Computed values

r2SCAN+SOC gives LaAuSi (P63/mmc) a ΔH$_f$ of -0.97 eV/atom.

SevenNet-l3i5 (machine-learned potential) predicts that orthorhombic Pb$_5$STe$_3$Se (No. 44) has a ΔH$_f$ of -0.45 eV/atom.

SevenNet-l3i5 (machine-learned potential) predicts that tetragonal Y$_4$ScSe$_4$ (No. 87) has a ΔH$_f$ of -1.49 eV/atom.

SCAN predicts that monoclinic Ca$_2$Sb$_2$O$_2$Se$_3$ (No. 12) has a ΔH$_f$ of -1.64 eV/atom.

r2SCAN+SOC predicts that cubic trivanadium silicide has a ΔH$_f$ of -0.51 eV/atom. Experiment gives it a formation enthalpy of -150.62 kJ/mol (298 K).

OFR2 predicts that hexagonal CaLaPd$_4$Ga$_2$ (No. 187) (remark: doubtful: it includes the strain energy of another functional's geometry) has a ΔH$_f$ of -0.77 eV/atom.

r2SCAN+rVV10 predicts that monoclinic Hf$_2$ZrSnSe$_7$S (No. 8) has a ΔH$_f$ of -1.27 eV/atom.

r2SCAN+D3(BJ) predicts that tetragonal Bi$_2$O$_2$BrI (No. 99) has a ΔH$_f$ of -1.28 eV/atom.

rev-vdW-DF2 predicts that a 2D form of rhombohedral CdSnSeTe (No. 160) (1 layer) has a ΔH$_f$ of -0.13 eV/atom.

MS-B86bl predicts that CoPtSi (F-43m) (remark: doubtful: it includes the strain energy of another functional's geometry) has a ΔH$_f$ of -0.53 eV/atom.

optB88-vdW gives monoclinic barium diselenide (BaSe$_2$) (No. 15) a ΔH$_f$ of -1.48 eV/atom.

PET-MAD-S 1.6+D3(BJ) (machine-learned potential) predicts that a 2D form of rhombohedral Po$_2$Bi$_2$S (No. 166) (1 layer) has a ΔH$_f$ of -0.20 eV/atom.

PET-OMat-S (machine-learned potential) predicts that tetragonal V$_3$P (No. 82) has a ΔH$_f$ of -0.66 eV/atom.

r2SCAN predicts that RbAg3Se2 (C2/m) has a ΔH$_f$ of -0.52 eV/atom.

vdW-DF-cx gives Ti3ZnAl2 (P4/mmm) (remark: doubtful: it includes the strain energy of another functional's geometry) a ΔH$_f$ of -0.35 eV/atom.

BLYP predicts that monoclinic Rb$_6$Na$_2$Au$_4$BiSb$_3$ (No. 8) (remark: doubtful: it includes the strain energy of another functional's geometry) has a ΔH$_f$ of -0.53 eV/atom.

r2SCAN predicts that orthorhombic Al$_2$GeO$_5$ (No. 63) has a ΔH$_f$ of -2.76 eV/atom.

MACE-MPA-0 (machine-learned potential) gives orthorhombic CrRh (No. 65) a ΔH$_f$ of -0.09 eV/atom.

LAK predicts that hexagonal ZrCo$_6$Si$_6$ (No. 191) (remark: doubtful: it includes the strain energy of another functional's geometry) has a ΔH$_f$ of -0.26 eV/atom.

PBEsol predicts that orthorhombic Ba$_2$SrRuO$_5$ (No. 71) has a ΔH$_f$ of -2.24 eV/atom.

rev-vdW-DF2 gives tetragonal MgPdGa (No. 107) (remark: doubtful: it includes the strain energy of another functional's geometry) a ΔH$_f$ of -0.56 eV/atom.

HSE06 gives trigonal Ba$_3$ScTi$_2$O$_9$ (No. 164) (remark: doubtful: the cell isn't fully relaxed) a ΔH$_f$ of -3.10 eV/atom.

r2SCAN+SOC gives tetragonal Ba$_9$In$_4$ (No. 87) (remark: doubtful: it includes the strain energy of another functional's geometry) a ΔH$_f$ of -0.40 eV/atom.

HSE06 predicts that hexagonal InGa$_4$Bi (No. 191) (remark: doubtful: it includes the strain energy of another functional's geometry) has a ΔH$_f$ of 0.12 eV/atom.

mBEEF gives triclinic NbVO$_5$ (No. 2) (remark: doubtful: it includes the strain energy of another functional's geometry) a ΔH$_f$ of -2.68 eV/atom.

LDA gives cubic Ca$_3$SbBr$_3$ (No. 221) a ΔH$_f$ of -1.94 eV/atom.

HSE06 gives trigonal RhCo (No. 164) (remark: doubtful: it includes the strain energy of another functional's geometry) a ΔH$_f$ of -0.06 eV/atom.

rVV10 predicts that SbSe2 (R-3m) has a ΔH$_f$ of -0.12 eV/atom.

HSE06 predicts that hexagonal TaRu$_3$ (No. 194) has a ΔH$_f$ of -0.26 eV/atom.

rVV10 predicts that monoclinic Ge$_2$SSe$_3$ (No. 8) has a ΔH$_f$ of -0.21 eV/atom.

HSE06 predicts that magnesium metasilicate post-perovskite has a ΔH$_f$ of -2.68 eV/atom. Experimentally, MgSiO3 (enstatite, Pbca) has a formation enthalpy of -1545.6 kJ/mol (298.15 K).

r2SCAN predicts that rhombohedral ZrAuCu$_3$Ni (No. 160) has a ΔH$_f$ of -0.33 eV/atom.